Compound, Case, Method, Remark, C_Q(¹⁷O) [MHz], Asymmetry parameter η of the electric field gradient tensor
underdense amorphous InGaZnO₄ of density 4.75 g/cm³, "O atom (bonded to 4 Zn; 3.39 Å from the defect) at an O vacancy (charge 0; the missing O was bonded to 1 In and 3 Zn; nearest metals Zn at 1.6 Å, In at 1.6 Å, Zn at 2.3 Å, Zn at 3.0 Å and Zn at 3.1 Å)", r2SCAN, such values missed their lab check; a learned potential made the glass; includes a lasting rearrangement of the glass, -2.23, 0.85